Calculated properties

## amorphous Si85B15 oxide
r2SCAN+rVV10 results
remark: a learned potential made the glass
volumetric mass density: 2.126 g cm⁻³
Young's modulus of elasticity: 53.6 GPa
average cation coordination number: 3.85
mean nearest-neighbour bond distance: 1.591 Å
formation energy: -2.92 eV per atom

## amorphous HfO₂-Lu₂O₃ (molar ratio 89.5:10.5)
r2SCAN+rVV10 results
remark: a learned potential made the glass
volumetric mass density: 9.373 g cm⁻³
Young's modulus of elasticity: 144 GPa
average cation coordination number: 6.33
mean nearest-neighbour bond distance: 2.129 Å
formation energy: -3.74 eV per atom

## amorphous B₁₈H₄₈N₁₈Si₁₆ (mass density 2.170 g cm⁻³)
r2SCAN with HSE06's shift results
remark: a learned potential made the glass; this method failed a lab check: refractive index
refractive index n at λ = 633 nm: 2.321

## amorphous W40Ni25P25B10
r2SCAN results
remark: a learned potential made the glass
volumetric mass density: 12.24 g cm⁻³
mean number of nearest neighbours: 10.7
mean nearest-neighbour bond distance: 2.586 Å
formation energy: -0.0831 eV per atom

## amorphous Ga70Ge30 oxide
r2SCAN results
remark: a learned potential made the glass
static relative permittivity εr: 10.1

## amorphous Si₀.₆₅B₀.₃₅O₀.₅₆N₀.₈₄
r2SCAN results
remark: a learned potential made the glass
static relative permittivity εr: 5.96

## amorphous Ni₄₆Fe₃₁B₁₅Cu₈
r2SCAN results
remark: a learned potential made the glass
volumetric mass density: 8.122 g cm⁻³
mean number of nearest neighbours: 12.1
mean nearest-neighbour bond distance: 2.447 Å
formation energy: 0.00863 eV per atom

## amorphous Si₀.₇₉Al₀.₂₁O₁.₁₁N₀.₅₂
r2SCAN+rVV10 results
remark: a learned potential made the glass
volumetric mass density: 2.704 g cm⁻³
Young's modulus of elasticity: 129 GPa
average cation coordination number: 4.05
mean nearest-neighbour bond distance: 1.704 Å
formation energy: -2.29 eV per atom

## amorphous Sb40Se46Te14
r2SCAN results
remark: a learned potential made the glass
static relative permittivity εr: 34.2

## amorphous B₁₈C₁₄H₅₀N₁₈ (mass density 2.080 g cm⁻³)
r2SCAN+rVV10 results
remark: a learned potential made the glass
Young's modulus of elasticity: 168 GPa
mean number of nearest neighbours: 3.68
mean nearest-neighbour bond distance: 1.517 Å
formation energy: -0.277 eV per atom
P: 20 GPa

## amorphous SiO₂–Al₂O₃–Ta₂O₅ (70.1 mol% SiO₂, 15.6 mol% Al₂O₃, 14.3 mol% Ta₂O₅)
a learned potential results
volumetric mass density: 3.400 g cm⁻³
number density n: 65.60 atoms/nm³
average cation coordination number: 4.263

## amorphous SiO₂–B₂O₃–P₂O₅ (81.7 mol% SiO₂, 12.4 mol% B₂O₃, 5.9 mol% P₂O₅)
r2SCAN with HSE06's shift results
remark: a learned potential made the glass
computed Tauc-plot optical bandgap: 7.95 eV
refractive index n at λ = 633 nm: 1.468

## amorphous Zn75Sn20Mg5 oxide
r2SCAN with HSE06's shift results
remark: a learned potential made the glass
refractive index n at λ = 633 nm: 2.072

## amorphous Si₀.₆₃Y₀.₃₇O₁.₁₇N₀.₄₃
r2SCAN results
remark: a learned potential made the glass
static relative permittivity εr: 10.3

## amorphous Si67K28Li5 oxide
r2SCAN with HSE06's shift results
remark: a learned potential made the glass
computed Tauc-plot optical bandgap: 6.15 eV
refractive index n at λ = 633 nm: 1.486

## amorphous As₄₁Te₃₉Ge₂₀
r2SCAN with HSE06's shift results
remark: a learned potential made the glass; this method failed a lab check: Tauc gap, between like materials
computed Tauc-plot optical bandgap: 0.622 eV

## amorphous ZnO–SiO₂–In₂O₃ (59.5 mol% ZnO, 32.4 mol% SiO₂, 8.1 mol% In₂O₃)
r2SCAN results
remark: a learned potential made the glass
static relative permittivity εr: 9.95

## amorphous ZnO–SiO₂–WO₃–MgO (50 mol% ZnO, 25 mol% SiO₂, 20 mol% WO₃, 5 mol% MgO)
r2SCAN+rVV10 results
remark: a learned potential made the glass
volumetric mass density: 4.994 g cm⁻³
Young's modulus of elasticity: 69.4 GPa
average cation coordination number: 4.42
mean nearest-neighbour bond distance: 1.871 Å
formation energy: -2.23 eV per atom

## amorphous SiO₂–La₂O₃–TiO₂ (63 mol% SiO₂, 21.2 mol% La₂O₃, 15.8 mol% TiO₂)
r2SCAN+rVV10 results
remark: a learned potential made the glass
volumetric mass density: 4.211 g cm⁻³
Young's modulus of elasticity: 83.8 GPa
average cation coordination number: 5.38
mean nearest-neighbour bond distance: 2.100 Å
formation energy: -3.32 eV per atom

## amorphous As5S85Se10
r2SCAN results
remark: a learned potential made the glass
static relative permittivity εr: 5.01

## amorphous SiO₂–B₂O₃ (70.1 mol% SiO₂, 29.9 mol% B₂O₃)
r2SCAN with HSE06's shift results
remark: a learned potential made the glass
computed Tauc-plot optical bandgap: 8.23 eV
refractive index n at λ = 633 nm: 1.460

## amorphous Si12Te88
r2SCAN with HSE06's shift results
remark: a learned potential made the glass; this method failed a lab check: Tauc gap, between like materials
computed Tauc-plot optical bandgap: 0.717 eV

## amorphous Ge21Te79
r2SCAN with HSE06's shift results
remark: a learned potential made the glass; this method failed a lab check: Tauc gap, between like materials
computed Tauc-plot optical bandgap: 0.596 eV

## amorphous ZnO–SiO₂–WO₃ (74 mol% ZnO, 14 mol% SiO₂, 12 mol% WO₃)
r2SCAN results
remark: a learned potential made the glass
static relative permittivity εr: 13.0